Calculated properties

| compound | case | functional | remark | result |
|---|---|---|---|---|
| ZB Al0.67Sc0.33N:Be (Be on 6.25% of cation sites, compensating V_N on 2.08% of N sites) | relaxed lattice parameters and positions (zero stress), one Al29Sc16Be3N47 SQS, no configurational averaging | r²SCAN+rVV10 | - | effective coordination number (ECN) of Al 4.0; d_mean(Al), bond length 1.908 Å; effective coordination number (ECN) of Sc 3.9; d_mean(Sc), bond length 2.064 Å; effective coordination number (ECN) of Be 3.3; d_mean(Be), bond length 1.750 Å |
| cubic rock salt AlN:O (O on 6.25% of anion sites) with compensating cation vacancies on 2.08% of cation sites | variable-cell relaxation to zero stress, Al47N45O3 supercell | r²SCAN+rVV10 | - | effective coordination number (ECN) of Al 6.0; d_mean(Al), bond length 2.011 Å; effective coordination number (ECN) of N 5.9; d_mean(N), bond length 2.012 Å; effective coordination number (ECN) of O 4.9; d_mean(O), bond length 2.002 Å |
| wurtzite AlN doped with 29.2% Sc on the cation sites | relaxed lattice parameters and positions (zero stress), one Al34Sc14N48 SQS, no configurational averaging | r²SCAN+rVV10 | - | effective coordination number (ECN) of Al 4.0; d_mean(Al), bond length 1.904 Å; effective coordination number (ECN) of Sc 4.0; d_mean(Sc), bond length 2.074 Å; effective coordination number (ECN) of N 3.8; d_mean(N), bond length 1.937 Å |
| wurtzite AlN doped with 27.1% Sc on the cation sites | relaxed lattice parameters and positions (zero stress), one Al35Sc13N48 SQS, no configurational averaging | r²SCAN+rVV10 | - | effective coordination number (ECN) of Al 4.0; d_mean(Al), bond length 1.903 Å; effective coordination number (ECN) of Sc 4.0; d_mean(Sc), bond length 2.071 Å; effective coordination number (ECN) of N 3.8; d_mean(N), bond length 1.933 Å |
| tetragonal P42/nmc Hf0.5Zr0.5O2 with Al substituting 6.25% of the cation sites and charge-compensating vacancies on 1.56% of the O sites | on a (111) polar-phase template at -3% epitaxial strain, in its own energetically favored orientation, one Hf15Zr15Al2O63 quasirandom configuration | r²SCAN+rVV10 | the tetragonal cell is distorted, and is tetragonal only on average | effective coordination number (ECN) of Al 4.2; d_mean(Al), bond length 1.846 Å; effective coordination number (ECN) of Hf 6.2; d_mean(Hf), bond length 2.115 Å; effective coordination number (ECN) of Zr 6.4; d_mean(Zr), bond length 2.133 Å |
| wurtzite AlN doped with 33.3% Lu on the cation sites | (0001) film, ε_xx = ε_yy = 0%, single SQS cell (Al32Lu16N48) | r²SCAN+rVV10 | - | effective coordination number (ECN) of Al 3.9; d_mean(Al), bond length 1.917 Å; effective coordination number (ECN) of Lu 4.0; d_mean(Lu), bond length 2.166 Å; effective coordination number (ECN) of N 3.6; d_mean(N), bond length 1.962 Å |
| Al-Ta co-doped m-HfO2 (P21/c), 12.5 cat% Al and 12.5 cat% Ta | relaxed lattice parameters and positions (zero stress), one Hf24Al4Ta4O64 SQS, no configurational averaging | r²SCAN+rVV10 | - | effective coordination number (ECN) of Al 5.2; d_mean(Al), bond length 1.928 Å; effective coordination number (ECN) of Hf 6.6; d_mean(Hf), bond length 2.113 Å; effective coordination number (ECN) of Ta 6.4; d_mean(Ta), bond length 2.030 Å |
| wurtzite Al0.67Sc0.33N with substitutional Mg on 12.5% of cations, charge-compensated by N vacancies on 4.17% of the N sublattice | relaxed lattice parameters and positions (zero stress), one Al26Sc16Mg6N46 SQS, no configurational averaging | r²SCAN+rVV10 | - | effective coordination number (ECN) of Al 3.9; d_mean(Al), bond length 1.901 Å; effective coordination number (ECN) of Sc 4.0; d_mean(Sc), bond length 2.094 Å; effective coordination number (ECN) of Mg 3.4; d_mean(Mg), bond length 2.051 Å |
| wurtzite AlN co-doped with Ga (8.33% of cation sites) and Y (8.33% of cation sites) | relaxed lattice parameters and positions (zero stress), one Al40Ga4Y4N48 SQS, no configurational averaging | r²SCAN+rVV10 | - | effective coordination number (ECN) of Al 4.0; d_mean(Al), bond length 1.899 Å; effective coordination number (ECN) of Ga 4.0; d_mean(Ga), bond length 1.962 Å; effective coordination number (ECN) of Y 4.0; d_mean(Y), bond length 2.179 Å |
| layered hexagonal polymorph of AlN (kept unbuckled) with lanthanum on 8.33% of all metal sites (those of one basal plane filled before the adjacent plane is started) | variable-cell relaxation to zero stress, Al44La4N48 supercell | r²SCAN+rVV10 | - | effective coordination number (ECN) of Al 4.2; d_mean(Al), bond length 1.949 Å; effective coordination number (ECN) of La 4.7; d_mean(La), bond length 2.273 Å; effective coordination number (ECN) of N 4.0; d_mean(N), bond length 1.949 Å |
| zb-AlN:Dy with Dy on 16.7% of cation sites | relaxed lattice parameters and positions (zero stress), one Al40Dy8N48 SQS, no configurational averaging | r²SCAN+rVV10 | - | effective coordination number (ECN) of Al 4.0; d_mean(Al), bond length 1.909 Å; effective coordination number (ECN) of Dy 4.0; d_mean(Dy), bond length 2.206 Å; effective coordination number (ECN) of N 3.7; d_mean(N), bond length 1.926 Å |
| wurtzite Al0.67Sc0.33N doped with 12.5% In on the cation sites | relaxed lattice parameters and positions (zero stress), one Al26Sc16In6N48 SQS, no configurational averaging | r²SCAN+rVV10 | - | effective coordination number (ECN) of Al 4.0; d_mean(Al), bond length 1.911 Å; effective coordination number (ECN) of Sc 4.0; d_mean(Sc), bond length 2.084 Å; effective coordination number (ECN) of In 4.0; d_mean(In), bond length 2.139 Å |
| rock salt AlN | stress-free | r²SCAN+rVV10 | - | effective coordination number (ECN) of Al 6.0; d_mean(Al), bond length 2.017 Å; effective coordination number (ECN) of N 6.0; d_mean(N), bond length 2.017 Å |
| Gd-substituted Al0.75Sc0.25N in the rocksalt structure (Gd cation-site fraction 12.5%) | relaxed lattice parameters and positions (zero stress), one Al30Sc12Gd6N48 SQS, no configurational averaging | r²SCAN+rVV10 | - | effective coordination number (ECN) of Al 5.3; d_mean(Al), bond length 2.053 Å; effective coordination number (ECN) of Sc 5.6; d_mean(Sc), bond length 2.183 Å; effective coordination number (ECN) of Gd 5.7; d_mean(Gd), bond length 2.325 Å |
| wurtzite Al0.75Sc0.25N doped with 2.08% B on the cation sites | relaxed lattice parameters and positions (zero stress), one Al35Sc12BN48 SQS, no configurational averaging | r²SCAN+rVV10 | - | effective coordination number (ECN) of Al 4.0; d_mean(Al), bond length 1.900 Å; effective coordination number (ECN) of Sc 4.0; d_mean(Sc), bond length 2.072 Å; effective coordination number (ECN) of B 3.9; d_mean(B), bond length 1.663 Å |
| zb-Al0.67Sc0.33N:Mg,Ti with Mg on 2.08% and Ti on 2.08% of cation sites | relaxed lattice parameters and positions (zero stress), one Al30Sc16TiMgN48 SQS, no configurational averaging | r²SCAN+rVV10 | - | effective coordination number (ECN) of Al 4.0; d_mean(Al), bond length 1.911 Å; effective coordination number (ECN) of Sc 4.0; d_mean(Sc), bond length 2.073 Å; effective coordination number (ECN) of Mg 4.0; d_mean(Mg), bond length 2.066 Å |